Calculated properties

According to GGA-PBEsol, V3Co3Ga2 (space group Pn-3m) has a bulk modulus of 215 GPa.
According to r2SCAN meta-GGA, PbAl2O7B2 (space group #155) has a formation energy of -2.7 eV per atom.
At the r2SCAN+rVV10 level, Cd5TeS4 (space group #119) shows a density of 5.08 g/cm³, an energy above competing phases of 23 meV/atom and a cohesive energy of 2.85 eV/atom.
According to r2SCAN+rVV10, a (211) slab of ZrAsS (space group #129) has a surface energy of 0.7 J/m².
According to HSE06 hybrid DFT, Ga4V2O9 (space group P-3c1) has a volume of 10 Å³ per atom.
According to r2SCAN meta-GGA, Pb2Fe9Ge7 (space group #191) has a formation energy of 0.1 eV per atom.
According to r2SCAN+rVV10, Rh2BeGe (space group Fm-3m) has a density of 9.85 g/cm³, an energy above competing phases of 45 meV/atom, a cohesive energy of 5.49 eV/atom and a states at Fermi level of 0.27 per eV per atom.
According to r2SCAN meta-GGA, AlHo (space group #63) (remark: 4f levels left out) has a computed band gap of 0.0 eV.